We ran r2SCAN+rVV10 on the reaction [C2H3O2]* + HfCp(OMe)3 → OMe* + [C2H3O2]Hf(C5H5)(OMe)2 (HfCp(OMe)3 = (cyclopentadienyl)trimethoxohafnium) at a full inhibitor layer of acetic acid (bound by AcOH + OH* → C2H3O2* + H2O; 3.4 per nm²), less one molecule per cell, on a-SiO₂ slab with 4.1 surface OH per nm² (slab cell with a surface area of 1.45 nm²) (remark: one patch of a glass that a learned potential made; the slab has a lower form) and found that its Bader charge on the reacting Si atom in the transition state is 3.33 e and its Bader charge on the reacting Hf atom in the transition state is 2.53 e.